Task: estimate the r2SCAN+rVV10 result for LiTlAgInS4 in #82.
Answer: volume 23.8 Å^3/atom

Q: What does r²SCAN give for a (11-20)-oriented ScTa2AlB4 surface in #194?
A: The surface energy σ is 3.03 J m⁻².